[Ziman's formula (on r2SCAN's electron-phonon coupling, with PBEsol's spin-orbit correction)] Sc3Ir3Ge2B (P-62m): phonon-limited TCR at 300 K = 0.364 % per K
[Ziman's formula (on r2SCAN's electron-phonon coupling, with PBEsol's spin-orbit correction)] ordered Hf0.5Zr0.5Mo2 (F-43m, #216): phonon-limited TCR at 300 K = 0.371 % per K
[Ziman's formula (on r2SCAN's electron-phonon coupling, with PBEsol's spin-orbit correction)] Sc2Mg2Hf (I4/mmm, #139): phonon-limited TCR at 300 K = 0.359 % per K
[Ziman's formula (on r2SCAN's electron-phonon coupling, with PBEsol's spin-orbit correction)] Sc2ZrOs2Cd (P4/mmm): phonon-limited TCR at 300 K = 0.363 % per K